{"compound": "amorphous SiO2 surface with an OH density of 4.1 nm⁻²", "system": "reaction O-H* + HfCpCl3 → O-HfCl3* + CpH (HfCpCl3 = trichloro(cyclopentadienyl)hafnium) at a full inhibitor layer of bis(dimethylamino)dimethylsilane (bound by SiMe2(NMe2)2 + H* → SiC4H12N* + C2H7N; 2.1 per nm²), slab cell with a surface area of 1.45 nm²", "method": "ωB97M-V//r2SCAN+rVV10", "remark": "not checked against measurements; one patch of a glass that a learned potential made; the slab has a lower form", "E(adsorbed products) − E(separated reactants) [eV]": 0.05}
{"compound": "bare Mo(110) slab", "system": "reaction CHO2* → CHO* + O* at a full inhibitor layer of HCOOH (bound by HCOOH → CHO2* + ½ H2; 7.2 per nm²), slab cell with a surface area of 1.54 nm²", "method": "RPBE//r2SCAN+rVV10", "remark": "r2SCAN+rVV10 missed its lab check on layers' densities and losses; the products may lie far above their lowest places", "ΔE_rxn (adsorbed products) [eV]": 1.70}
{"compound": "SiHF3* → SiF3* + H* on W(110)", "method": "RPBE//rev-vdW-DF2", "remark": "not checked against measurements", "surface reaction energy ΔE, each adsorbate in its own cell [eV]": -1.31}
{"compound": "CH2NHC* → CHNHC* + H* on Ru(10-11)", "method": "r2SCAN+rVV10//rev-vdW-DF2", "remark": "not checked against measurements", "surface reaction energy ΔE, each adsorbate in its own cell [eV]": -0.37}
{"compound": "surface dissociation step C2H4(ad) → 2 CH2(ad) on iridium(111)", "method": "RPBE//rev-vdW-DF2", "remark": "not checked against measurements", "surface reaction energy ΔE, each adsorbate in its own cell [eV]": 0.42}
{"compound": "CH3CH2OH* dissociation to CH2CH2OH* + H* on CO/Rh(111) with 9.9 CO species/nm²", "system": "lateral cell area: 1.01 nm²", "method": "rev-vdW-DF2", "remark": "not checked against measurements", "surface reaction energy ΔE, each adsorbate in its own cell [eV]": 0.54}
{"compound": "clean TiN(100)", "system": "reaction [C4H9S]* + WCl5 → Cl* + [C4H9S]WCl4 at a full inhibitor layer of butanethiol (bound by BuSH → C4H9S* + ½ H2; 5.6 per nm²), less one molecule per cell,, slab cell with a surface area of 1.78 nm²", "method": "rev-vdW-DF2//r2SCAN+rVV10", "remark": "not checked against measurements; in the adsorbed product the ligand only bridges to the surface; other bonds change too; the reference layer relaxed to a lower form", "E(adsorbed products) − E(separated reactants) [eV]": -0.61}
{"compound": "breakup of surface-bound SiBrCH3 into surface-bound SiCH3 and Br fragments on (021)-oriented, Si-terminated C49 TiSi2 (crystal axes chosen so that a < c < b)", "method": "rev-vdW-DF2", "remark": "not checked against measurements", "surface reaction energy ΔE, each adsorbate in its own cell [eV]": -0.72}